With RPA@PBEsol//r2SCAN+rVV10, we obtain for adsorbed SiH2Cl2 on bare Mo(110) (molecular adsorption, coverage 0.89 nm⁻²) (remark: not checked against measurements; at best metastable, as a reacted form is lower in r2SCAN+rVV10) an adsorption energy (negative if bound) of -2.32 eV.